Simulation summary

At the HISS level, the H-vacancy pair (H_i–V_O) in zincite (zinc oxide) (net spin 1 μB at charge +2 and 0 μB at charge +1, in a metastable form at charge +1) (remark: one charge is never the lowest (negative U); the pair isn't bound at some charges; such values missed their lab check) shows a vertical emission energy for radiative electron capture at charge state +2 of 0.73 eV, a vertical electron photoionization energy of the defect in charge state +1 of 3.25 eV, a photon energy of vertical emission on hole capture at charge +1, if radiative of 0.21 eV and a vertical absorption energy for exciting a valence band electron to the defect at charge +2 of 2.73 eV. According to HISS, the vacancy-Y pair (V_Al–Y_Al) in wurtzite aluminum nitride (net spin 2 μB at charge +1 and 3 μB at charge 0, in a metastable form at charge +1) (remark: the same atoms are lower as another defect; may be a broken-symmetry spin state; the spin is unsure; such values missed their lab check) has a vertical emission energy for radiative electron capture at charge state +1 of 4.54 eV, a vertical electron photoionization energy of the defect in charge state 0 of 6.23 eV, a photon energy of vertical emission on hole capture at charge 0, if radiative of 0.39 eV and a vertical absorption energy for exciting a valence band electron to the defect at charge +1 of 2.08 eV. At the DD-r2SCAN level, a W interstitial in wurtzite gallium nitride (net spin 0 μB at charge +6 and 1 μB at charge +5, in a metastable form at charge +5) (remark: the same atoms are lower as another defect; an unsure charge correction; such values missed their lab check) shows a vertical emission energy for radiative electron capture at charge state +6 of 2.47 eV and a vertical absorption energy for exciting a valence band electron to the defect at charge +6 of 1.22 eV. At the HSE06 hybrid DFT level, an Ir interstitial in monoclinic hafnium oxide (net spin 1 μB at charge 0 and 0 μB at charge -1, in a metastable form at charge 0) (remark: one charge is never the lowest (negative U); the host also self-traps holes; such energies were too low in their lab check) shows a photon energy of vertical emission on hole capture at charge -1, if radiative of 2.37 eV and a vertical absorption energy for exciting a valence band electron to the defect at charge 0 of 4.51 eV. According to r2SCAN meta-GGA, a Ge interstitial in c-silicon (net spin 1 μB at charge +1 and 0 μB at charge 0, in a metastable form at charge +1) (remark: one charge is never the lowest (negative U); such energies were too low in their lab check) has a vertical emission energy for radiative electron capture at charge state +1 of 0.33 eV and a vertical absorption energy for exciting a valence band electron to the defect at charge +1 of 0.44 eV. At the HISS level, the O-H pair (O_i–H_i) in β-silicon nitride in P63/m (net spin 1 μB at charge -2 and 0 μB at charge -3, in a metastable form at charge -2) (remark: one charge is never the lowest (negative U); the pair isn't bound at some charges; such values missed their lab check) shows a vertical emission energy for radiative electron capture at charge state -2 of 1.43 eV, a vertical electron photoionization energy of the defect in charge state -3 of 5.02 eV, a photon energy of vertical emission on hole capture at charge -3, if radiative of 1.61 eV and a vertical absorption energy for exciting a valence band electron to the defect at charge -2 of 5.19 eV. According to HSE06 hybrid DFT, a N interstitial in IGZO in P2/m (with its cations ordered, net spin 1 μB at charge +2 and 2 μB at charge +1, in a metastable form at charge +2) (remark: one charge is never the lowest (negative U); such energies were too low in their lab check) has a vertical emission energy for radiative electron capture at charge state +2 of 0.30 eV and a vertical absorption energy for exciting a valence band electron to the defect at charge +2 of 2.72 eV. According to DD-r2SCAN, substitutional Pd on the Si site in α-quartz silica in P3221 (net spin 2 μB at charge 0 and 1 μB at charge -1, in a metastable form at charge 0) (remark: a lower state was found; such values missed their lab check) has a vertical emission energy for radiative electron capture at charge state 0 of 5.43 eV, a vertical electron photoionization energy of the defect in charge state -1 of 7.66 eV, a photon energy of vertical emission on hole capture at charge -1, if radiative of 2.92 eV and a vertical absorption energy for exciting a valence band electron to the defect at charge 0 of 5.15 eV. According to DD-r2SCAN, substitutional Re on the Zr site in m-zirconia (net spin 3 μB at charge 0 and 2 μB at charge -1) (remark: the host also self-traps holes; such values missed their lab check) has a photon energy of vertical emission on hole capture at charge -1, if radiative of 4.23 eV and a vertical absorption energy for exciting a valence band electron to the defect at charge 0 of 5.85 eV. At the DD-r2SCAN level, a W interstitial in 4H-silicon carbide (net spin 1 μB at charge +1 and 0 μB at charge 0) (remark: such values missed their lab check) shows a vertical emission energy for radiative electron capture at charge state +1 of 0.93 eV, a vertical electron photoionization energy of the defect in charge state 0 of 1.81 eV, a photon energy of vertical emission on hole capture at charge 0, if radiative of 1.69 eV and a vertical absorption energy for exciting a valence band electron to the defect at charge +1 of 2.57 eV. According to DD-r2SCAN, S at a substitutional site in germanium-I (net spin 1 μB at charge +1 and 0 μB at charge 0) (remark: it has rearranged away from the named sites; such values missed their lab check) has a vertical emission energy for radiative electron capture at charge state +1 of 0.23 eV and a vertical absorption energy for exciting a valence band electron to the defect at charge +1 of 0.48 eV. According to r2SCAN meta-GGA, Ni at a substitutional site in diamond (carbon) (net spin 0 μB at charge +2 and 1 μB at charge +1) (remark: such energies were too low in their lab check) has a vertical emission energy for radiative electron capture at charge state +2 of 4.12 eV and a vertical absorption energy for exciting a valence band electron to the defect at charge +2 of 0.23 eV. At the DD-r2SCAN level, As on O's site in β-Ga2O3 in C2/m (on the O site with 3 Ga neighbours at a mean 1.91 Å, net spin 0 μB at charge +3 and 1 μB at charge +2, in a metastable form at charge +3) (remark: it has rearranged away from the named sites; a lower electronic state was found; one charge is never the lowest (negative U); the host also self-traps holes; such values missed their lab check) shows a photon energy of vertical emission on hole capture at charge +2, if radiative of 1.02 eV and a vertical absorption energy for exciting a valence band electron to the defect at charge +3 of 5.14 eV. At the DD-r2SCAN level, Mo on In's site in bixbyite In2O3 in Ia-3 (on the In site with 6 O neighbours at a mean 2.19 Å, net spin 0 μB at charge +3 and 1 μB at charge +2) (remark: the host also self-traps holes; such values missed their lab check) shows a photon energy of vertical emission on hole capture at charge +2, if radiative of 1.00 eV and a vertical absorption energy for exciting a valence band electron to the defect at charge +3 of 2.88 eV. At the HISS level, substitutional Pd on the Al site in alpha-alumina in R-3c (net spin 1 μB at charge 0 and 2 μB at charge -1) (remark: such values missed their lab check) shows a vertical emission energy for radiative electron capture at charge state 0 of 3.85 eV, a vertical electron photoionization energy of the defect in charge state -1 of 6.98 eV, a photon energy of vertical emission on hole capture at charge -1, if radiative of 2.47 eV and a vertical absorption energy for exciting a valence band electron to the defect at charge 0 of 5.60 eV.